DFT results

Si-doped GaAs (1.8×10¹⁴ cm⁻³) under +0.3% strain was studied in effective-mass theory with HSE06 parameters and dopant level, where its binding energy (BE) equals 26.4 meV and its RMS radius equals 3.72 nm.